Calculated properties

r²SCAN run on rubidium superoxide (space group C2/c), (0 1 0) surface, thickness t = 6.8 Å finished: surface formation energy = 0.25 J m⁻²
GGA-PBEsol run on PdAu3Sn6 (space group P3m1), (11-20) surface, thickness t = 4.5 Å finished: surface formation energy = 0.68 J m⁻²
GGA-PBEsol run on RuPt3 (space group P4/mmm), (110) surface, 3.9 Å film finished: surface formation energy = 2.47 J m⁻²
r2SCAN+SOC run on ordered Cs0.2K0.8H (space group C2/m), (1 1 0) surface, thickness t = 11.5 Å finished: surface formation energy = 0.32 J m⁻²
GGA-PBEsol run on Zr2Ta2Rh (space group I4/mmm), (1 0 1) surface, thickness t = 9.7 Å finished: surface formation energy = 2.42 J m⁻²
HSE06 run on In4AlPAs4 (space group I-4m2), (100) surface, 6.3 Å film finished: surface formation energy = 0.65 J m⁻²
LDA run on Y3RhNi (space group P2_1/m), (0 1 0) surface, thickness t = 5.9 Å (remark: doubtful: it includes the strain energy of another functional's geometry) finished: surface formation energy = 1.50 J m⁻²
HSE06 run on vanadium mononitride (space group I4_1md), (1 1 0) surface, thickness t = 7.5 Å (remark: doubtful: it includes the strain energy of another functional's geometry) finished: surface formation energy = 3.35 J m⁻²
r2SCAN+SOC run on Y2SiS (space group I4_1/amd), (0 0 1) surface, thickness t = 11.3 Å finished: surface formation energy = 0.78 J m⁻²
r²SCAN run on Ti2Te3 (space group C2/m), (0 1 0) surface, thickness t = 5.6 Å finished: surface formation energy = 0.69 J m⁻²
r2SCAN+rVV10 run on RhCo2Pt (space group I-4m2), (1 0 0) surface, thickness t = 5.5 Å finished: surface formation energy = 2.64 J m⁻²
MS-PBEl run on CsZnInP2 (space group C2/m), (110) surface, 11.9 Å film (remark: doubtful: it includes the strain energy of another functional's geometry) finished: surface formation energy = 0.41 J m⁻²
HSE06 run on Pd4NiAl5 (space group P4/mmm), (1 1 0) surface, thickness t = 6.3 Å (remark: doubtful: it includes the strain energy of another functional's geometry) finished: surface formation energy = 1.41 J m⁻²
SevenNet-0 (machine-learned potential) run on Eu2RuH6 (space group Fm-3m), (1 1 0) surface, thickness t = 5.2 Å finished: surface formation energy = 0.37 J m⁻²
N12 run on Hf4C3 (space group R-3m), (10-11) surface, thickness t = 11.3 Å (remark: doubtful: it includes the strain energy of another functional's geometry) finished: surface formation energy = 3.41 J m⁻²
SevenNet-0 (machine-learned potential) run on AgGaS2 (space group Pmn21), (010) surface, 15.8 Å film finished: surface formation energy = 0.19 J m⁻²